Simulation summary

crystal & symmetry & system & method & atomic shift from the bulk-truncated position perpendicular to the vicinal plane (positive toward the vacuum) [angstrom] & mean bond strain with respect to the bulk crystal [%] & centre of gravity of the occupied d states referenced to the Fermi energy [eV] \\
\hline
Ir & Fm-3m & step along [001] on the (110) surface, unreconstructed, one layer high, from the vicinal (210) surface with terraces 4.1 Å wide, for the Ir atom with 9 neighbours within 3.25 Å & PBEsol & -0.05 & -1.1 & -3.25 \\